Simulation summary

| Formula | Case | Method | Remark | HOMO energy relative to the vacuum level on the atom's side [eV] | Lowest unoccupied level relative to vacuum on the atom side [eV] |
|---|---|---|---|---|---|
| one Pb atom on unsupported monolayer h-BN with a hole formed by removing one N and its three neighbours, its 6 rim atoms replaced with O | where it lands, in a periodic sheet of 68 atoms | HSE06+rVV10 on r²SCAN+rVV10 geometries | - | -3.72 | -2.14 |
| lone Sc atom on a substrate-free pristine 1T-HfSe2 single layer | where it lands, in a periodic sheet of 48 atoms | HSE06+rVV10 on r²SCAN+rVV10 geometries | the spin state depends on the k-mesh | -4.52 | -4.07 |
| one Cr atom on free-standing monolayer 1H-MoS2 with one S vacancy in the upper face, at 6% biaxial tension | where it lands from above, in a periodic sheet of 80 atoms | r²SCAN+rVV10 | - | -5.61 | -5.44 |
| one V atom on unsupported 1T-PtSe2 monolayer with one missing Pt atom | where it lands from above, in a periodic sheet of 47 atoms | HSE06+rVV10 on r²SCAN+rVV10 geometries | - | -4.73 | -4.12 |